| formula | symmetry | method | result |
|---|---|---|---|
| strontium magnesium neptunium sulfide (Sr$_{2}$MgNpS$_{5}$) | Cmc2$_{1}$, No. 36 | DFT-r2SCAN | electron occupation of the 6d subshell per neptunium atom 2.4; electron occupation of the 5f subshell per neptunium atom 3.9; neptunium 5f band centre (filled states only, valence band top at zero) -0.62 eV; electron occupation of the 3p subshell per sulfur atom 5.0; sulfur 3p band centre (filled states only, valence band top at zero) -1.76 eV |
| rubidium sodium thallium antimonide (RbNaTlSb) | R3m, No. 160 | r²SCAN+rVV10 | electron occupation of the 4p subshell per rubidium atom 6.0; rubidium 4p band centre (filled states only, valence band top at zero) -12.04 eV; electron occupation of the 6s subshell per thallium atom 1.8; thallium 6s band centre (filled states only, valence band top at zero) -5.86 eV; electron occupation of the 6p subshell per thallium atom 1.6; electron occupation of the 5s subshell per antimony atom 1.7 |
| C11H18O3 | P21 | r²SCAN+rVV10 | electron occupation of the 2p subshell per carbon atom 2.9; carbon 2p band centre (filled states only, valence band top at zero) -4.21 eV; electron occupation of the 1s subshell per hydrogen atom 0.7; hydrogen 1s band centre (filled states only, valence band top at zero) -4.56 eV; electron occupation of the 2p subshell per oxygen atom 4.6; oxygen 2p band centre (filled states only, valence band top at zero) -3.76 eV |
| protactinium neptunium oxide (PaNpO$_{4}$) | R$\bar{3}$m, No. 166 | r²SCAN+U | electron occupation of the 5f subshell per neptunium atom 4.2; neptunium 5f band centre (filled states only, valence band top at zero) -0.38 eV; electron occupation of the 2p subshell per oxygen atom 4.6; oxygen 2p band centre (filled states only, valence band top at zero) -4.86 eV |
| sodium manganese bromide (Na$_{3}$MnBr$_{6}$) | C2/c, No. 15 | r²SCAN+U+rVV10 | electron occupation of the 3d subshell per manganese atom 5.1; manganese 3d band centre (filled states only, valence band top at zero) -3.93 eV; electron occupation of the 4p subshell per bromine atom 5.6; bromine 4p band centre (filled states only, valence band top at zero) -1.72 eV |
| ordered In$_{0.5}$Ga$_{0.5}$ | P2$_{1}$/m, No. 11 | DFT-r2SCAN | electron occupation of the 5s subshell per indium atom 1.2; centroid of the occupied In 5s PDOS (E$_{F}$ = 0) -4.69 eV; electron occupation of the 5p subshell per indium atom 1.6; centroid of the occupied In 5p PDOS (E$_{F}$ = 0) -3.92 eV; electron occupation of the 4s subshell per gallium atom 1.2; centroid of the occupied Ga 4s PDOS (E$_{F}$ = 0) -5.77 eV |
| cesium rubidium neptunium fluoride (CsRbNpF$_{6}$) | P$\bar{3}$1c, No. 163 | r²SCAN+U | electron occupation of the 5f subshell per neptunium atom 3.6; neptunium 5f band centre (filled states only, valence band top at zero) -0.82 eV; electron occupation of the 2p subshell per fluorine atom 5.6; fluorine 2p band centre (filled states only, valence band top at zero) -3.55 eV |
| lead zirconium titanium oxide (Pb$_{5}$Zr$_{3}$Ti$_{2}$O$_{15}$) | Cm, No. 8 | DFT-r2SCAN | electron occupation of the 3d subshell per titanium atom 2.0; titanium 3d band centre (filled states only, valence band top at zero) -3.20 eV; electron occupation of the 2p subshell per oxygen atom 4.9; oxygen 2p band centre (filled states only, valence band top at zero) -2.31 eV |